DFT results

formula & case & method & remark & mean M–(μ_2-O) bond distance on the face with the lower vacuum energy level [angstrom] & Bader charge averaged over O sites bound to 2 cations on the face of lower vacuum level [e] & mean M–(μ_4-O) bond distance on the face with the lower vacuum energy level [angstrom] & Bader charge averaged over O sites bound to 4 cations on the face of lower vacuum level [e] & average bond length d of OH with 2 cation neighbors on the lower-vacuum-level side [angstrom] & average Bader charge of OH bonded to 2 cations on the surface with the lower vacuum level [e] \\
\hline
substrate-free Hf$_{0.5}$Zr$_{0.5}$O$_{2}$ film 4 cation layers thick, cut parallel to the (001) plane of the tetragonal P42/nmc crystal & indexed on a 3.6 × 3.6 × 5.2 Å cell, Hf and Zr in alternate planes, with 2 H2O taken up on each face per 26 Å² cell & r²SCAN+rVV10 & not checked against measurements; it may have no barrier to the lower form; sensitive to the arrangement of H; only metastable & 2.05 & -1.28 & 2.21 & -1.33 & 2.25 & -0.70 \\